First-principles data

compound & space group & system & measured & method & remark & result \\
\hline
(11-20)-oriented Ga2S3 surface & R-3, No. 148 & 12.4 Å film & bulk Ga2S3 (Cc): band gap 2.8 eV & PBEsol & doubtful: the cells may differ in a second way, such as a distortion that only some of them made, so their differences needn't come from the stated change & computed bandgap energy 1.6 eV \\
TiZrSr2O6 & I4/m, No. 87 & - & - & rigid-ion Morse (force field) & - & mean atomic volume 13 Å^3/atom \\
Co & - & film, in (001) orientation,, about 9 Å thick & - & PBEsol & - & magnetic moment per atom 1.7 Bohr magnetons per atom \\
(001)-oriented B27 TiSi surface & - & 10.0 Å film & - & LDA & - & DOS within ~0.2 eV of E_F 0.894 states/eV per atom \\
Ni & - & film, in (001) orientation,, about 9 Å thick, with Pd for the outermost Ni & - & PBE & - & work function Φ 5.1 eV \\
(010)-oriented Al2Ga3P4As surface & Cm, No. 8 & 5.8 Å film & - & PBE & - & computed smallest direct gap 0.693 eV \\
MgAl2Si2 & P-3m1 & (11-20) surface, 8.1 Å film & - & PET-OMat-S (machine-learned potential) & - & surface energy σ 0.9 J/m^2 \\
(10-11)-oriented GeP3 surface & R-3m, No. 166 & 5.1 Å film & - & PBEsol & - & average nearest-neighbor distance 2.268 Å; geometric slab thickness excluding atomic radii 2.826 Å; shortest interatomic contact 2.206 Å \\